DFT results

* In₆AlP₇ in I4̄m2: PET-MAD-S 1.6 (machine-learned potential) bulk modulus 67 GPa
* TiRhZn in P4mm: PET-OMat-S (machine-learned potential) bulk modulus 132 GPa